First-principles data

InAl3N4 in Amm2, neutral Al vacancy (site 2 of 2), 32-atom cell by RS-DDH => theoretical gap between filled and empty levels 1.005 eV, net spin moment of the cell 3 μB, largest spin moment on one atom 0.551 μB
LaTlSSe in R3m, (11-20) surface, 8.6 Å film by DFT (r2SCAN) => surface energy 0.59 J/m2
CrCo3 in Pm-3m, Mn substituting for Cr, 1 in 8 by DFT (r2SCAN) (remark: doubtful) => density of states within about 0.4 eV of the Fermi level 0.912 states/eV per atom, spin polarisation near the Fermi level -22.24 %, net spin moment of the cell 40.15 μB, largest spin moment on one atom 3.616 μB
tetragonal Au4RhSc5 in P4/mmm, point defect Sc_Au^0 (8-fold site), 40-atom host supercell by rMS-RPBEl => density of states within about 0.4 eV of the Fermi level 0.710 states/eV per atom
orthorhombic CoNb in Pnma, (010) facet, thickness t = 5.9 Å by hybrid DFT (HSE06) => work function 4.56 eV
Al3Dy, (111)-oriented slab, approximately 7 Å thick, with La on the outermost Dy sites by DFT-PBEsol => work function 3.10 eV
orthorhombic GaMgNO in Pca21, (100) facet, thickness t = 11.2 Å by SOGGA => theoretical band gap 1.60 eV
tetragonal Au4RhY5 in P4/mmm, (110) facet, thickness t = 5.0 Å by HISS => work function 3.31 eV
monoclinic Ga9Ir2 in Pc, point defect Si_Ga (site 4 of 9), 1 out of 36 by DFT-PBEsol => density of states within about 0.4 eV of the Fermi level 0.228 states/eV per atom
AgHg2BS4 in Pmn21, Au substituting for Hg, 1 in 8 by hybrid DFT (HSE06) (remark: doubtful: it includes the strain energy of another functional's geometry) => substitution energy 1.36 eV
monoclinic Ba2CaO6Ta in C2/m, (010) facet, thickness t = 5.9 Å by hybrid DFT (HSE06) => theoretical band gap 0.00 eV
rhombohedral AgMnSe2 in R3m by HISS (remark: not the ground state) => theoretical band gap 0.00 eV
CaMnRuSi2 in I-4m2 by HISS => theoretical band gap 0.00 eV
hexagonal Cu3Pd in P63/mmc, point defect N_i^0, 24-atom host supercell by r²SCAN+rVV10 => density of states within about 0.4 eV of the Fermi level 0.317 states/eV per atom
orthorhombic Cu3S2Te2V in Cmm2 by DFT-PBEsol => hole mass (harmonic mean over directions) 0.403 m_e
orthorhombic Ba2CuO3 in Immm, point defect Hf_Ba, 1 out of 10 by DFT (r2SCAN) (remark: doubtful: two programs disagree under PBEsol) => substitution energy -2.36 eV
Fe2CoGe in F-43m, (110) surface, 4.0 Å film by DFT (r2SCAN) => work function 4.63 eV
tetragonal ordered Ta2.5Nb0.5Rh in P-4m2, point defect V_Ta^0 (site 2 of 2), 32-atom host supercell by DFT (r2SCAN) => mean outward shift of the defect site's first shell of neighbours -0.026 Å, largest shift of a host atom 0.207 Å
RbScHgBr6 in P312 by DFT-PBEsol => elastic constant C33 10.63 GPa, elastic constant C44 4.74 GPa, Poisson's ratio (Hill average) 0.371, longitudinal speed of sound in a polycrystal 2.051 km/s, transverse speed of sound in a polycrystal 0.928 km/s, elastic Debye temperature 94.36 K
Y5RhPd4 in P4/mmm, (101) surface, 13.5 Å film by DFT (r2SCAN) => work function 3.45 eV
Ca2Pd3AuAl4 in P-4m2 by DFT (r2SCAN) => density of states within about 0.4 eV of the Fermi level 0.465 states/eV per atom
tetragonal PdPt6Ru in P4/mmm, point defect V_Pt^0 (next to 2 Pd, 8 Pt and 2 Ru), 32-atom host supercell by hybrid DFT (HSE06) => density of states within about 0.4 eV of the Fermi level 0.916 states/eV per atom
monoclinic Ag3CoCu2 in C2/m by DFT-PBEsol => volume 13.9 Å³/atom
hexagonal trivanadium tetrasulfide (V3S4) in P63/m, point defect P_S (4-fold site), 1 out of 16 by DFT (r2SCAN) => lattice constant a 9.073 Å, lattice constant c 3.247 Å, mean distance from the doped site to its 4 nearest neighbours 2.363 Å, change in volume per atom 0.105 %
orthorhombic AgAuSr in Pnma, (110) facet, thickness t = 6.0 Å by PET-OMat-S (machine-learned potential) => surface energy 0.65 J/m2
trigonal HfN6Nb3V2 in P3m1, point defect Zr_Hf, 1 out of 4 by PBEsol+DMFT => largest lasting moment of a d shell in the paramagnet 0.157 μB, largest instantaneous moment of a d shell 1.719 μB
tetragonal BCuHg2Se4 in I-4, point defect Cd_Cu, 1 out of 5 by hybrid DFT (HSE06) => theoretical widest gap near the Fermi level 0.635 eV, theoretical gap between filled and empty levels 0.000 eV
hexagonal Pt2SrZn3 in P6/mmm, point defect O_i^0, 36-atom host supercell by BEEF-vdW => density of states within about 0.4 eV of the Fermi level 0.332 states/eV per atom
tetragonal AgCu3Ti4Zr4 in I4mm by PET-OMat-S (machine-learned potential) => volume 18.0 Å³/atom
rhombohedral ordered K0.8Na0.2At in R-3m, (11-20) facet, thickness t = 10.0 Å by HSEsol => ionization energy 5.86 eV
trigonal Al3MnSc3Si2 in P31m, point defect Sb_Si, 1 out of 6 by DFT (r2SCAN) (remark: not the ground state; doubtful) => net spin moment of the cell 5.279 μB
orthorhombic AgCuV3 in Fmm2 by SOGGA (remark: doubtful: it includes the strain energy of another functional's geometry) => energy of mixing from V3Cu2 and V3Ag2 in the I4/mmm structure 13.27 meV/atom